Calculated properties

- second transition state in the aqueous cleavage of the Si-N bond of Si(NH2)3-N(SiH3)2 (a cluster model of silicon nitride) by water (helped by acetic acid), 3 further explicit waters, etchant at 1 mol/L, associative path; at this point: H transfer: B3LYP-D4/C-PCM Si(central)–N(leaving) bond length 1.768 Å, imag. freq. (abs. value) 717 cm-1
- first intermediate in the wet etching of silicon nitride by HF₂⁻(aq), modeled as Si-N bond breaking in the Si(NH₂)₃-NH₂ cluster, no further explicit waters, etchant at 1 mol/L, associative path; at this point: adduct: B3LYP-D4/C-PCM Si(central)–N(leaving) bond length 1.747 Å, new-bond length d(Si–F) 1.739 Å, angle between the newly formed bond and the leaving-group bond 91 °
- first transition state in the aqueous cleavage of the Si-N bond of Si(OSi(OH)3)(OH)2-NHSiH3 (a cluster model of nitride with silica on it) by H3PO4 with H3O⁺, 3 further explicit waters, etchant at 1 mol/L, its parts already together, associative path; at this point: Si-O forms: B3LYP-D4/C-PCM Si(central)–N(leaving) bond length 1.870 Å, imag. freq. (abs. value) 105 cm-1, Si···O distance for the bond being formed 2.422 Å, attack angle relative to the bond to the leaving group 178 °
- transition state of the gas-phase ligand exchange Mo((CH3)3CN)2(N(CH3)2)2 + SiH2Cl2 → MoH((CH3)3CN)2(N(CH3)2) + SiHCl2N(CH3)2, on the S = 0 spin surface: ωB97X-D3(BJ) incipient Si–N bond distance 1.86 Å, Mayer bond order of the forming Si-N bond 0.75
- third intermediate in the aqueous cleavage of the Si-N bond of Si(NH2)2-NH in the ring Si(NH2)2NH(SiH2NH)3 (a cluster model of silicon nitride) by HF with H3O⁺, 3 further explicit waters, etchant at 1 mol/L, its parts already together, associative path; at this point: adduct: B3LYP-D4/C-PCM Si(central)–N(leaving) bond length 1.850 Å, new-bond length d(Si–O) 1.642 Å, angle between the newly formed bond and the leaving-group bond 112 °
- the second transition state in the aqueous cleavage of the Si-N bond of Si(NHSiH3)(NH2)2-NHSiH3 (a cluster model of silicon nitride) by HF with H3PO4, 3 further explicit waters, etchant at 1 mol/L, its parts already together, associative path; at this point: Si-O forms: B3LYP-D4/C-PCM Si(central)–N(leaving) bond length 1.753 Å, imag. freq. (abs. value) 72 cm-1, Si···O distance for the bond being formed 2.564 Å, attack angle relative to the bond to the leaving group 82 °
- the first intermediate in the aqueous cleavage of the Si-N bond of Si(NH2)2(OH)-NHSiH3 (a cluster model of silicon nitride) by HF, 6 further explicit waters, etchant at 1 mol/L, associative path; at this point: adduct: B3LYP-D4/C-PCM Si(central)–N(leaving) bond length 1.731 Å
- second transition state of the water-only wet etch step breaking the Si-N bond of the silicon nitride cluster SiF₃-N(SiH₃)₂, 6 further explicit waters, in pure water, associative path; at this point: H transfer: B3LYP-D4/C-PCM Si(central)–N(leaving) bond length 1.739 Å, imag. freq. (abs. value) 199 cm-1